First-principles data

With r2SCAN+rVV10, we obtain for Be2SnF6 [C2, no. 5] a net magnetic moment μ of 0.00 μ_B/atom. Calculations on RbPt2B2 [C2/m, no. 12] with GGA-PBEsol yield a net magnetic moment μ of 0.00 μ_B/atom. Calculations on RbMgSF [I-4m2, no. 119] with r2SCAN+rVV10 yield a net magnetic moment μ of 0.00 μ_B/atom. Calculations on α-BiI [C2/m] with r2SCAN+D4 yield a net magnetic moment μ of 0.00 μ_B/atom.